Simulation summary

With r2SCAN+rVV10, we obtain for the band of the rock of CH3 bonded to N (mixed with the rock of CH3 bonded to C; the lower in wavenumber of 2 such; 4 modes per cell) at the reacting site before the step O-H* + O-Hf(NEtMe)3* → (O)2Hf(NEtMe)2* + HNEtMe (earlier: Hf(NEtMe)4 binds at O-H and loses NEtMe as HNEtMe) on amorphous SiO2 with 4.1 OH/nm² (A_cell = 1.5 nm²) (remark: such values missed their lab check in r2SCAN+rVV10; one small patch, and a learned potential made the glass) an intensity-weighted band center in the harmonic approximation of 1117 1/cm and an ω_harm (D in place of H) of 875 1/cm.
Calculations on MoO2Cl2 adsorbed on a full inhibitor layer of 3-hexyne (bound by hexyne → C6H9* + ½ H2; 3.4 per nm²), less one molecule per cell, on bare Co(0001) (1.47 nm² cell, gas at 10 Pa) with transition-state theory on r2SCAN+rVV10 (remark: not checked against measurements; the reference layer relaxed to a lower form; with estimated vibrations) yield a log10 of the fractional coverage of physisorbed or chemisorbed intact molecules in equilibrium with the gas at 400 °C, not counting reactions of 0.0.
Calculations on hexagonal tungsten carbide [#187] with r2SCAN meta-GGA (remark: not checked against measurements) yield a bulk Sharvin conductance per unit area in the [11-20] direction at 300 K of 0.264 ×10¹⁵ S/m².
With rev-vdW-DF2, we obtain for the reaction SiHI3* → SiHI2* + I* on Si-terminated Mo3Si(110) (remark: this method missed its lab check; it probably has a faster way to split) an activation energy from the adsorbed reactant of 0.36 eV and an apparent activation energy relative to the gas-phase reactant of -1.94 eV.
Calculations on a freestanding nanowire (growth direction [111], diameter 0.43 nm) of cubic rhodium [#225] (7 atoms per unit cell) with r2SCAN meta-GGA yield a bond deficit of the ideal cut normalised to the bulk bond count (r_cut = 3.23 Å) of 57 % and a fraction of undercoordinated atoms in the ideal bulk-cut structure of 100 %.
With transition-state theory on optB88-vdW//r2SCAN+rVV10, we obtain for the reaction MoOCl4 → MoOCl3* + Cl* on Cu2O(100) model of the Cu native oxide, with 5.6 bridging OH sites per nm² (cell footprint 1.43 nm², gas pressure set to 10 Pa) (remark: r2SCAN+rVV10 missed its lab check on sticking probabilities; a spin crossing wasn't calculated; an electron probably moves on adsorption; the product can fall back, so it assumes a further step that takes 1 s) a log10(net TOF / s⁻¹) at 150 °C, without competing reactions of -6.6, a log10(net TOF / s⁻¹) at 250 °C, without competing reactions of -5.3, a log10(net TOF / s⁻¹) at 350 °C, without competing reactions of -4.4 and a log10(net TOF / s⁻¹) at 450 °C, without competing reactions of -3.8.
With optB88-vdW//rev-vdW-DF2, we obtain for Ru(EtCp)2 adsorbed on Ru(0001) precovered with 7.5 O per nm² (lateral cell area: 1.59 nm²) (remark: the same calculation in rev-vdW-DF2 missed its lab check on clean surfaces) a chemisorption or physisorption energy (negative if bound) of -1.41 eV and an adsorption energy difference from the bare surface (positive if weaker) of 0.04 eV.
With r2SCAN+rVV10, we obtain for SiCl4 adsorbed on 4H-SiC(000-1), with one H on each top C atom (coverage 1.02 per nm², intact) a shortest nonbonded Cl···H distance between adsorbate Cl and surface H of 2.96 Å and a maximum adsorption-induced Si–Cl bond length change of 0.001 Å.
With r2SCAN+rVV10, we obtain for HF adsorbed on chlorinated α-Al2O3(0001), with 5.1 terminal Cl and 5.1 bridging OH per nm² (coverage 0.73 per nm², intact) a shortest O-H···F hydrogen bond length, from surface H to acceptor F of 1.67 Å and a maximum adsorption-induced F–H bond length change of 0.030 Å.
With ωB97M-V/SMD//B3LYP-D4, we obtain for HF attack in aqueous solution that breaks the Si–Si bond of SiHF-Si on a (100)-type edge of a ten-atom silicon cage passivated with hydrogen (3 extra explicit H2O, [etchant] = 1 M, associative pathway) (remark: this method missed its lab check; B3LYP-D4 and ωB97M-V disagree, so the saddle may be misplaced) a gas-phase electronic term ΔE‡_gas of the Gibbs energy of activation at 25 °C of 107.9 kJ mol⁻¹, a continuum solvation contribution to ΔG‡ at 25 °C of -92.4 kJ mol⁻¹, a ZPE correction to the activation free energy at 25 °C of 5.9 kJ mol⁻¹, a thermal enthalpy contribution to the Gibbs free energy of activation at 25 °C of 1.8 kJ mol⁻¹ and an entropy correction (-TΔS) to the Gibbs activation energy at 25 °C of 48.5 kJ mol⁻¹.
Calculations on the reaction CH3O* → CH3* + O* on Pt(111) with rev-vdW-DF2 yield a C-O bond length in the transition state (breaking bond) of 1.88 Å, an imaginary frequency of the transition state (magnitude, rigid slab) of 565 1/cm, a q_ads(TS), net Bader charge of -0.40 e and a zero-point energy contribution to the forward activation barrier of -0.09 eV.
Calculations on an isolated pair of neutral Br and Ru atoms (lowest electronic state found, relative to the separate atoms) with scalar-relativistic Hartree-Fock (remark: not checked against measurements) yield a V(r = 0.3 Å) of 9535.3 eV, a V(r = 0.35 Å) of 6371.4 eV, a V(r = 0.4 Å) of 4478.3 eV, a V(r = 0.45 Å) of 3234.3 eV, a V(r = 0.5 Å) of 2300.7 eV and a V(r = 0.6 Å) of 1245.0 eV.
Calculations on cleavage through a sheet of Ni on Al sites in the (111) plane of Al [Fm-3m] (3.63 Ni per nm² or 1 per 4 primitive cells of the plane, neutral cell, cut between atomic planes 2.30 Å apart, with Ni in the crystal before cleaving) with r2SCAN meta-GGA yield a Bader charge on Ni of -1.10 e, a shortest Ni-Al interatomic distance of 2.7 Å and a length increase ΔL perpendicular to the sheet of -0.21 Å.
Calculations on a Pd_Hf center in m-hafnium oxide (net spin moment: 0 μB for charge 0, 1 μB for charge -1) with r2SCAN meta-GGA (remark: the host also self-traps holes; such barriers missed their lab check, and real ones can be far lower) yield a classical activation energy for hole capture at charge -1, from the CC diagram of 0.17 eV and a Marcus hole-capture barrier, q = -1 of 0.12 eV.
With r2SCAN meta-GGA, we obtain for an In atom (bonded to 5 O; 3.85 Å from the defect) at interstitial H (charge +1; as a hydroxyl; nearest metals Ga at 2.4 Å, Zn at 2.5 Å, In at 2.9 Å, Zn at 2.9 Å and Zn at 3.0 Å) in amorphous InGaZnO4 of low density (5.24 g/cm³) (remark: such values missed their lab check, which had only other elements; a learned potential made the glass; includes a lasting rearrangement of the glass) a ¹¹⁵In quadrupolar coupling constant C_Q of 195 MHz and a η_Q of 0.76.
With r2SCAN-D4//ωB97X-D3(BJ), we obtain for the gas-phase dissociative electron attachment e⁻ + ZnMePh → ZnMe⁻ + Ph (remark: not checked against measurements) a thermochemical threshold at 0 K of 2.57 eV.
Calculations on Sc in place of one Si atom 4.9 Å below the Ni/Si-terminated NiSi(111) surface (axes b < a < c) with RPBE on rescaled rev-vdW-DF2 geometries (remark: the same calculation in rev-vdW-DF2 missed its lab check on pure metals) yield a substitutional energy of Sc at the Si site (μ_Sc and μ_Si from the pure solids) of 0.10 eV.
Calculations on a Ti atom (bonded to 4 O) of gaseous tetramethoxotitanium (Ti(OMe)4) (in the isolated-molecule limit) with HSE06 ΔSCF on r2SCAN+rVV10 geometries (remark: less sure for a transition metal in a compound) yield a titanium 2p3/2 core-electron binding energy shift (ΔCEBE) from Ti bonded to 4 Cl in gaseous TiCl4 of -2.13 eV.
Calculations on the reaction O-H* + MoO2Cl2 → O-MoO2Cl* + HCl at a full inhibitor layer of trimethoxy(propyl)silane (bound by Si(nPr)(OMe)3 + H* → SiC5H13O2* + CH4O; 1.8 per nm²) on TiN(111) with θ(O) = 1 at the next N sites and θ(H) = 1/3 on top of the O (slab cell with a surface area of 1.62 nm²) with rev-vdW-DF2//r2SCAN+rVV10 (remark: not checked against measurements; other bonds change too) yield a ΔE_r for non-interacting reactants going to non-interacting products of 0.13 eV.
Calculations on an isolated pair of neutral S and Pt atoms (lowest electronic state found, relative to the separate atoms) with scalar-relativistic ωB97M-V (remark: not checked against measurements) yield a V(r = 0.7 Å) of 569.3 eV, a V(r = 0.8 Å) of 345.9 eV and a V(r = 0.9 Å) of 210.0 eV.
Calculations on gaseous SnMe3(OSiH3)⁻ (doublet, anion of: trimethyl(siloxo)tin) with ωB97X-D3(BJ) (remark: the ion is at best metastable) yield a shortest distance from the central tin atom to a ligand carbon atom of 2.171 Å, a center-to-ligand d_max(Sn–C) of 2.267 Å, a distance between the tin and oxygen atoms of 2.219 Å, a C-Sn-C bond angle (min.) of 97 °, a largest ∠C–Sn–C of 103 ° and a smallest angle subtended at tin by its carbon and oxygen neighbours of 91 °.
With PBEsol ΔSCF on r2SCAN+rVV10 geometries, we obtain for a surface Al atom (bonded to 6 Ni and 3 Al, and to O of the adsorbate; level with the adsorbate-free surface's top heavy atom; one of 2 alike) beside reacted acetic acid (split into C2H3O (on Al and Ni) and OH (on Al and Ni)) on clean NiAl(110) slab (θ = 1.08 nm⁻²) (remark: its lab check passed, but had no case like this; other products may be lower) an Al 2p3/2 BE shift from the substrate signal of 0.39 eV.
Calculations on the dissociation of PbOCl into PbCl and O in the gas phase with CCSD(T)//ωB97X-D3(BJ) (remark: not checked against measurements) yield a bond dissociation energy (BDE) at 0 K of 2.61 eV.
Calculations on a freestanding (10-10) thin film (t = 1.12 nm) of hexagonal molybdenum phosphide [#187] ([0001] transport at 300 K, asymmetrically terminated film of 8 atomic planes, P-terminated top side decorated with ordered H adatoms at an areal density of 9.7 nm⁻²) with PBEsol + non-self-consistent spin-orbit coupling on rescaled r2SCAN geometries (remark: not checked against measurements) yield a ballistic-limit G/W of 7.18 G₀/nm, a specific ballistic conductance G_b/A of 0.500 ×10¹⁵ S/m², a Sharvin conductance per unit area relative to the bulk value of 0.660, a ratio of electrical conductivity to that of the bulk for a common constant relaxation time of 0.389 and a G_bal/G_bal,clean along the same crystal direction of 0.838.
With RPBE on rescaled rev-vdW-DF2 geometries, we obtain for a δ-Ni2Si(100) slab with one atom of its terminating Ni plane replaced by Pt (lattice parameters b < a < c) (remark: the same calculation in rev-vdW-DF2 missed its lab check on pure metals; the clean slab may be magnetic; run without spin, though it may be magnetic) a Pt-on-Ni substitutional formation energy E_form with chemical potentials from the elemental solids (Ni ferromagnetic) of -0.43 eV.
With transition-state theory on r2SCAN+rVV10, we obtain for the reaction HfCp(NMe2)3 → C11H22HfN3* + H* (by C-H scission; HfCp(NMe2)3 = (cyclopentadienyl)tris(dimethylamido)hafnium) at a full inhibitor layer of butanoic acid (bound by nPrCOOH → C4H7O* + O* + ½ H2; 4.0 per nm²) on bare tungsten(110) (cell footprint 1.48 nm², gas pressure set to 10 Pa) (remark: not checked against measurements; with estimated vibrations) an Arrhenius E_a of the reaction from the adsorbed state at 250 °C of 0.80 eV, a log10 of the first-order pre-exponential factor for reaction of the adsorbed species in s⁻¹ at 250 °C of 8.2, a log10[k(250 °C)/s⁻¹] for the adsorbed precursor state reacting of 0.5 and a log10 of the reactive sticking probability at 250 °C of -9.7.
Calculations on tetragonal (P42/nmc) ZrO2:Ta,N with Ta at a cation-site fraction of 12.5% and N at an anion-site fraction of 6.25% (fully relaxed Zr28Ta4O60N4 supercell, one special quasi-random structure) with HSE06 hybrid DFT (remark: the same calculation in r2SCAN+rVV10 missed its lab check) yield a tr(ε^S)/3 (static, relative) of 50.7, a minimum principal value of the static relative permittivity tensor at fixed strain of 19.3, an ε_2^S (static, ε_1^S ≤ ε_2^S ≤ ε_3^S, principal values) of 61.1 and a greatest principal value of the static relative permittivity tensor at zero strain change of 71.8.
Calculations on the reaction 3 MoO2F2(g) + 2 CH3CH2I(g) → Mo(s) + 2 MoOF3(g) + 4 CO(g) + 5 H2(g) + 2 I(g) with RPBE//rev-vdW-DF2 (remark: this method missed its lab check, putting depositions too far uphill) yield a reaction energy (electronic) of 11.67 eV, a reaction Gibbs energy at 200 °C with all gaseous species at partial pressures of 1 bar of 5.44 eV, a reaction Gibbs energy at 300 °C with all gaseous species at partial pressures of 1 bar of 4.36 eV and a reaction Gibbs energy at 400 °C with all gaseous species at partial pressures of 1 bar of 3.29 eV.
With RPBE on r2SCAN+rVV10 geometries, we obtain for Mg single atom on freestanding graphene with a one-hexagon pore whose 6 edge atoms are singly passivated by F (remark: the same calculation in r2SCAN+rVV10 missed its lab check) an E_TS (through-sheet penetration, free atom = 0) of 0.87 eV and an energy of the penetration transition state referenced to the adatom on the pristine sheet of 0.82 eV.
With DFT-LDA, we obtain for wz-AlN with a cation-site B concentration of 4.17% ((0001) film, +1% biaxial strain, one Al46B2N48 SQS, single-domain) (remark: not checked against measurements) an elastic constant C11 of 385 GPa, an elastic constant C12 of 131 GPa, an elastic constant C13 of 114 GPa, an elastic constant C33 of 349 GPa and an elastic constant C44 of 122 GPa.
With ωB97M-V/SMD//B3LYP-D4, we obtain for the wet-etch reaction in which liquid water breaks the Si-Si bond of silicon modeled as a SiH2F-SiH3 cluster (alternative associative route rather than the lowest found, in neat water with 3 additional explicit waters) (remark: this method missed its lab check) a Δ‡G at 25 °C (greatest increase from the reactants or any preceding local minimum) of 93.1 kJ mol⁻¹.
With PBE0-D3(BJ)/SMD//B3LYP-D4, we obtain for the aqueous cleavage of the Zn-O bond of Zn(OH)(H2O)2-OIn(OH)2(H2O) (a cluster model of an oxide of In, Ga, Zn or Sn, such as IGZO or ITO) by HF with H3O⁺ (1 M pre-complexed etchant, +3 explicit H2O, new metal-ligand bond forms first) (remark: this method missed its lab check; the metal has fewer neighbors than in many solids, so may react far more easily than its film; the metal may hold too few waters; ωB97M-V's barriers on metals are below measured ones; forms with a further bridge, which can be much lower, were left out) a Δ‡G at 25 °C (greatest increase from the reactants or any preceding local minimum) of 37.0 kJ mol⁻¹ and a log10(k_Eyring/s⁻¹) per bond at 25 °C with 1 mol/L pre-associated etchant of 6.3.